First-principles data

LaNiRhGaAs (space group P4/nmm) was studied in r²SCAN, where its quadrupole coupling size (Ga) equals 4.88 MHz, its highest NQR line (Ga) equals 2.44 MHz, its field gradient Vzz (As) equals 3.46 ×10²¹ V/m², its field gradient's asymmetry (As) equals 0.00, its quadrupole coupling size (As) equals 26.0 MHz and its highest NQR line (As) equals 13.0 MHz.